1. (11-24) YNi2Ga surface (P6_3/mmc), without spin polarization: r²SCAN+rVV10 workfunction 3.81 eV
2. (114) Ag3SiTe4 surface (I-42m): DFT (r2SCAN) E_surf 0.27 J m-2
3. (001) BaGa4O7 surface (C2/c): DFT (r2SCAN) (remark: about 1.2 eV less on a face of like energy) ionization energy (IE) calculated with a semilocal XC functional 6.33 eV, electron affinity (semilocal DFT) 3.24 eV
4. antiperovskite Sc3InN: revTPSS D_calc 5.00 g/cm^3, total density of states (TDOS) at EF 0.47 per eV per atom
5. Ba4In6O13 (Iba2): hybrid DFT (HSE06) theoretical band gap 1.63 eV
6. Li2CuGe (F-43m): DFT (r2SCAN) K0 68 GPa
7. BiTeO4 (Cc): the study of doping limits (r²SCAN, against HSE06's band edges) p-type doping limit relative to the valence band maximum 1.50 eV
8. CdSnGeAsP (P1): hybrid DFT (HSE06) theoretical band gap 0.65 eV
9. TlAuO2 (R-3m): DFT (PBEsol) K0 104 GPa
10. TaPt4 (I4/m): r²SCAN+rVV10 elongation of the equilibrium morphology 1.01, Wulff shape flatness 1, relative area of the most exposed facet family in the Wulff construction 59 %, Wulff-shape surface energy Σγ_hkl A_hkl/ΣA_hkl 2.37 J m-2, formation energy of a 5 nm nanoparticle -0.307 eV/atom, equilibrium crystal shape (ECS) sphericity Ψ 0.94
11. (210) ordered Cd0.5Zn0.5S surface (P-4m2): DFT (r2SCAN) E_surf 0.65 J m-2
12. La3BiSe6 (Pnnm): hybrid DFT (HSE06) theoretical Eg^dir 1.38 eV, theoretical Eg^SOC 1.33 eV